RhRu2 (space group P-3m1), (10-11) surface, 11.0 Å film | DFT-PBE | surface energy 2.84 J/m2
monoclinic AuIn2Sn2 (space group C2/m), (0 0 1) surface, 6.4 Å thick film | DFT-PBE | surface energy 0.29 J/m2
TaGe2 (space group P6222), (0001) surface, 11.2 Å film | PET-OMat-S (machine-learned potential) | surface energy 1.48 J/m2
tetragonal Ba2Te3 (space group I41md), (1 1 0) surface, 7.0 Å thick film | optB88-vdW (remark: doubtful: it includes the strain energy of another functional's geometry) | surface energy 0.50 J/m2
orthorhombic Ta2NbCN2 (space group Amm2), (0 1 0) surface, 9.2 Å thick film | DFT-PBEsol (remark: doubtful: it includes the strain energy of another functional's geometry) | surface energy 3.56 J/m2
MgTa2O6 (space group P42/mnm), (001) surface, 18.4 Å film | DFT-PBEsol | surface energy 2.25 J/m2
orthorhombic SnSiO4 (space group Cmmm), (0 1 0) surface, 16.3 Å thick film | DFT-r2SCAN | surface energy 1.45 J/m2
trigonal TaNb2C3 (space group P-3m1), (10-10) surface, 10.9 Å thick film | PET-OMAD-S (machine-learned potential) | surface energy 3.45 J/m2
orthorhombic HfTiSi4 (space group Amm2), (0 1 0) surface, 7.2 Å thick film | BLYP (remark: doubtful: it includes the strain energy of another functional's geometry) | surface energy 1.39 J/m2
Ti (space group Fm-3m), (110) surface, 5.7 Å film | MEAM (force field) | surface energy 2.25 J/m2; vs lab value: Ti (P63/mmc): mean surface energy = 1.7 J/m²
Zn5S3SeTe (space group Imm2), (100) surface, 7.9 Å film | DFT-PBEsol | surface energy 0.41 J/m2
orthorhombic NbW (space group Cmmm), (1 0 0) surface, 8.0 Å thick film | PW91 (remark: doubtful: it includes the strain energy of another functional's geometry) | surface energy 3.18 J/m2
PbSnO2 (space group Imma), (110) surface, 7.9 Å film | DFT-PBE | surface energy 0.35 J/m2
tetragonal HfTiN2 (space group P4/mmm), (1 1 0) surface, 4.4 Å thick film | DFT (LDA) (remark: doubtful: it includes the strain energy of another functional's geometry) | surface energy 1.85 J/m2
rhombohedral HfTiCo2Sb2 (space group R3m), (11-20) surface, 4.2 Å thick film | PET-OMat-S (machine-learned potential) | surface energy 1.57 J/m2
orthorhombic TiAl2 (space group Cmmm), (0 1 0) surface, 18.2 Å thick film | DFT-r2SCAN (remark: doubtful: it includes the strain energy of another functional's geometry) | surface energy 1.71 J/m2
chalcopyrite-type zinc silicon phosphide, (1 1 0) surface, 3.8 Å thick film | SevenNet-0 (machine-learned potential) | surface energy 0.53 J/m2
C54 TiGe2 (space group Fddd), (010) surface, 8.5 Å film | DFT-PBEsol | surface energy 1.55 J/m2
beta-BaZn2As2 (space group I4/mmm), (1 0 1) surface, 11.7 Å thick film | DFT-r2SCAN (remark: doubtful: it includes the strain energy of another functional's geometry) | surface energy 0.63 J/m2
rhombohedral NaCrSe2 (space group R-3m), (11-20) surface, 5.6 Å thick film | SevenNet-l3i5 (machine-learned potential) | surface energy 0.59 J/m2
tetragonal BaCr2As2 (space group I4/mmm), (1 0 1) surface, 3.8 Å thick film | DFT-PBEsol (remark: not the ground state) | surface energy 1.09 J/m2
ZrSiC2 (space group P63mc), (11-20) surface, 6.6 Å film | SevenNet-l3i5 (machine-learned potential) | surface energy 0.92 J/m2
rock salt strontium sulfide (space group Fm-3m), (0 0 1) surface, 14.9 Å thick film | PET-OMAD-S (machine-learned potential) | surface energy 0.42 J/m2
W3GeSi5 (space group Fmm2), (010) surface, 20.5 Å film | DFT-PBEsol | surface energy 2.58 J/m2